Computed values

N2O/Pt(111), clean surface, coverage 0.94 per nm², intact
functional: r2SCAN+rVV10
remark: this method missed its lab check; at best metastable, as a reacted form is lower in r2SCAN+rVV10
adsorption energy (negative if bound): -0.29 eV

the gas-phase dissociation SiBrI → SiBr + I
functional: PBE0-D3(BJ)//ωB97X-D3(BJ)
remark: not checked against measurements
bond dissociation energy at 0 K: 2.94 eV

an isolated pair of neutral Ge and Re atoms, lowest electronic state found, relative to the separate atoms
functional: scalar-relativistic ωB97M-V
remark: not checked against measurements; lacks spin-orbit coupling, which matters here
interaction energy (1 Å apart): 180.3 eV
interaction energy (1.1 Å apart): 113.9 eV
interaction energy (1.2 Å apart): 72.93 eV
interaction energy (1.3 Å apart): 47.05 eV
interaction energy (1.4 Å apart): 29.66 eV
interaction energy (1.5 Å apart): 17.99 eV

a-InGaZnO (In:Ga:Zn = 1:1:2), O atom (bonded to 3 In and 1 Zn; 3.25 Å from the defect) at interstitial H (charge -1; as H on metal; nearest metals Zn at 1.7 Å, In at 1.9 Å, Zn at 2.7 Å, Ga at 2.9 Å and Zn at 3.4 Å)
functional: r²SCAN
remark: such values missed their lab check; a learned potential made the glass; usually not the lowest form at this charge; includes a lasting rearrangement of the glass
quadrupole coupling C_Q of ¹⁷O: -1.10 MHz
field-gradient asymmetry η: 0.69

gaseous Ir(allyl)2, name: bis(allyl)iridium
functional: binary-encounter-Bethe (BEB) theory on Hartree-Fock orbitals with an ωB97M-V threshold
remark: not checked against measurements; its ionization threshold is unsure; Hartree-Fock's electronic state may differ from DFT's
peak total electron-impact ionization cross section: 21.0 Å²
electron energy at the peak of the ionization cross section: 73 eV

amorphous SiO2 with a surface OH concentration of 4.1 per nm², reaction O-H* + (O)2MoCl3* → (O)3MoCl2* + HCl (later ligand exchange; following O-H* + MoCl5 → O-MoCl4* + HCl and then O-H* + O-MoCl4* → (O)2MoCl3* + HCl; the grafted Mo is bonded to two O of the surface), 1.45 nm² cell
functional: rev-vdW-DF2//r2SCAN+rVV10
remark: r2SCAN+rVV10 missed its lab check on barriers; one patch of a glass that a learned potential made
activation barrier: 0.73 eV
reverse barrier (from the adsorbed products): 0.01 eV
overall barrier (largest rise from any state to a later one, desorption included): 0.91 eV

alpha-SnO (P4/nmm, No. 129), Ga-on-Sn substitution
functional: HSE06 + a hydrogenic model with r2SCAN's band mass
remark: an unsure finite-size correction; this method missed its lab check
transition level above valence band (0/-1): 0.11 eV
transition level below conduction band (0/-1): 0.23 eV

silicon (100)-(2×1) with a single fluorine on each dimer atom, etch step F(g) → F (on the site's own Ge), with the surface's Si-Si and Ge-F parted (the first reaction of F• near the Ge-Si back bond of (*Si)GeF3; once the site has reacted with 2 F2; Ge in place of the reacting Si atom), 1.18 nm² cell
functional: r2SCAN+rVV10
remark: not checked against measurements
reaction energy (from the separated reactants to the product): -3.63 eV

a-InGaZnO (In:Ga:Zn = 3:2:1), Ga atom (neighbours O at 1.88, 1.89, 1.92 and 2.00 Å; H at 1.70 Å; nearest metal Zn at 3.02 Å; 1.7 Å from the defect) at an O vacancy holding one H (charge -1; as H on metal; the missing O was bonded to 2 In and 2 Ga; nearest metals In at 2.0 Å, In at 2.3 Å, Ga at 2.3 Å, Ga at 2.3 Å and In at 2.9 Å)
functional: HSE06 ΔSCF on r2SCAN geometries
remark: not checked against measurements; a learned potential made the glass; it may ionize in a larger cell; metals trap two of the electrons, and in HSE06 such forms are almost never as stable as charge +1; without the cell's charged background, about 0.2 eV higher per unit of positive charge
core-level Ga 2p binding-energy shift (relative to its element's mean in the defect-free film): 0.37 eV

clean TiN(100) surface, O atom (bonded to H and C, and to Ti of the surface) of intact adsorbed tBuCOOH, coverage 0.86 per nm²
functional: RPBE ΔSCF on r2SCAN+rVV10 geometries
remark: not checked against measurements; at best metastable, as a reacted form is lower
core-level O 1s binding-energy shift (relative to O bonded to H and C in gaseous tBuCOOH, after adding the adsorbate-free surface's work function): -4.01 eV

2H-WS2 (P63/mmc), Ti on W's site
functional: r2SCAN+rVV10
Bader charge of the Ti atom (defect charge 0): 1.66 e
Bader charge of the Ti atom (defect charge -1): 1.64 e
Bader charge of the Ti atom (defect charge -2): 1.62 e

BNB(ads) on Mo(110)
functional: rev-vdW-DF2
remark: this method missed its lab check
formation energy (against BH3(g), NH3(g) and H2(g)): -3.46 eV